Calculated properties

Formula  System  Functional  Remark  Result
low-density amorphous InGaZnO$_4$ (5.24 g/cm³)  Zn atom (bonded to 4 O; 2.67 Å from the defect) at an O vacancy (charge +2; the missing O was bonded to 1 In, 1 Ga and 1 Zn; nearest metals In at 2.5 Å, Zn at 2.7 Å, Ga at 2.8 Å, Zn at 3.0 Å and In at 3.1 Å)  LAK on r²SCAN geometries  such values missed their lab check; a learned potential made the glass  nuclear quadrupole coupling constant C_Q of ⁶⁷Zn 21.1 MHz
amorphous gallium-zinc oxide (1:1 Ga:Zn)  Zn atom (bonded to 4 O; 3.76 Å from the defect) at an O vacancy (charge 0; the missing O was bonded to 1 Ga and 2 Zn; nearest metals Ga at 1.4 Å, Zn at 1.6 Å, Zn at 2.2 Å, Ga at 3.1 Å and Ga at 3.5 Å)  HSE06 on r²SCAN geometries  such values missed their lab check; a learned potential made the glass  nuclear quadrupole coupling constant C_Q of ⁶⁷Zn 24.1 MHz
amorphous In-Ga-Zn-O (In:Ga:Zn = 2:1:2)  Zn atom (bonded to 4 O at 1.96 to 2.04 Å), defect-free, quenched sample 3  r²SCAN  such values missed their lab check; a learned potential made the glass  nuclear quadrupole coupling constant C_Q of ⁶⁷Zn 10.7 MHz; quadrupolar asymmetry parameter η$_Q$ 0.17
amorphous In-Ga-Zn-O (In:Ga:Zn = 1:3:6)  Zn atom (bonded to 4 O at 1.92 to 2.12 Å), defect-free, quenched sample 3  LAK on r²SCAN geometries  such values missed their lab check; a learned potential made the glass  nuclear quadrupole coupling constant C_Q of ⁶⁷Zn 28.2 MHz
amorphous In-Zn oxide (In:Zn = 1:3)  Zn atom (neighbours O at 1.90, 1.93 and 2.11 Å; H at 1.55 Å; nearest metal Zn at 2.55 Å; 1.55 Å from the defect) at an O vacancy holding one H (charge -1; as H on metal; the missing O was bonded to 1 In and 3 Zn; nearest metals Zn at 1.5 Å, Zn at 2.0 Å, Zn at 2.1 Å, In at 2.1 Å and In at 3.5 Å)  r²SCAN  such values missed their lab check; a learned potential made the glass; it may ionize in a larger cell; metals trap two of the electrons, and in HSE06 such forms are almost never as stable as charge +1; the sign means little, as η is near 1  nuclear quadrupole coupling constant C_Q of ⁶⁷Zn -27.9 MHz; quadrupolar asymmetry parameter η$_Q$ 0.89
amorphous In-Ga-Zn-O (In:Ga:Zn = 1:1:4)  Zn atom (bonded to 4 O and 1 H; to 4 O without the defect; 2.04 Å from the defect) at an O vacancy holding one H (charge -1; as H on metal; the missing O was bonded to 1 In and 3 Zn; nearest metals Ga at 1.5 Å, In at 1.8 Å, Zn at 2.5 Å, Zn at 2.6 Å and Zn at 3.3 Å)  r²SCAN  such values missed their lab check; a learned potential made the glass; metals trap two of the electrons, and in HSE06 such forms are almost never as stable as charge +1  nuclear quadrupole coupling constant C_Q of ⁶⁷Zn 19.5 MHz; quadrupolar asymmetry parameter η$_Q$ 0.25
amorphous Ga-Zn oxide (Ga:Zn = 1:2)  Zn atom (bonded to 4 O at 1.90 to 2.15 Å), defect-free, quenched sample 2  HSE06 on r²SCAN geometries  such values missed their lab check; a learned potential made the glass  nuclear quadrupole coupling constant C_Q of ⁶⁷Zn 28.0 MHz
amorphous In-Ga-Zn-O (In:Ga:Zn = 4:2:3)  Zn atom (bonded to 4 O; 3.76 Å from the defect) at an O vacancy holding one H (charge +1; as H on metal; the missing O was bonded to 3 In and 1 Zn; nearest metals In at 1.9 Å, Zn at 2.0 Å, In at 2.5 Å, In at 3.1 Å and Zn at 3.5 Å)  r²SCAN  such values missed their lab check; a learned potential made the glass  nuclear quadrupole coupling constant C_Q of ⁶⁷Zn 9.5 MHz; quadrupolar asymmetry parameter η$_Q$ 0.64
amorphous In-Ga-Zn-O (In:Ga:Zn = 1:1:2)  Zn atom (bonded to 4 O; 3.76 Å from the defect) at interstitial H (charge -1; as a hydroxyl; nearest metals Ga at 2.5 Å, In at 2.7 Å, Ga at 2.8 Å, In at 3.0 Å and Zn at 3.1 Å)  r²SCAN  such values missed their lab check; a learned potential made the glass; the structure isn't a minimum in HSE06; metals trap two of the electrons, and in HSE06 such forms are almost never as stable as charge +1; includes a lasting rearrangement of the glass  nuclear quadrupole coupling constant C_Q of ⁶⁷Zn 17.3 MHz; quadrupolar asymmetry parameter η$_Q$ 0.42
amorphous gallium-zinc oxide (1:5 Ga:Zn)  Zn atom (bonded to 4 O; 3.89 Å from the defect) at an O vacancy holding two H (charge 0; as two H on metals; the missing O was bonded to 2 Ga and 1 Zn; nearest metals Ga at 1.7 Å, Zn at 1.9 Å, Ga at 2.9 Å, Zn at 3.4 Å and Zn at 3.6 Å)  HSE06 on r²SCAN geometries  such values missed their lab check; a learned potential made the glass; includes a lasting rearrangement of the glass  nuclear quadrupole coupling constant C_Q of ⁶⁷Zn -22.8 MHz
amorphous In-Ga-Zn-O (In:Ga:Zn = 2:2:1)  Zn atom (bonded to 5 O at 1.93 to 2.21 Å), defect-free, quenched sample 4  r²SCAN with semicore states  such values missed their lab check; a learned potential made the glass  nuclear quadrupole coupling constant C_Q of ⁶⁷Zn -19.3 MHz